Simulation summary

Within r2SCAN, the N_O-Si_Hf complex in baddeleyite-type HfO2 (remark: the host may rearrange around N_O(+3)) is found to have a complex binding energy (N_O (q = +3) + Si_Hf (q = 0) ⇌ (N_O–Si_Hf) (q = +3), energy released on pairing) of 2.67 eV.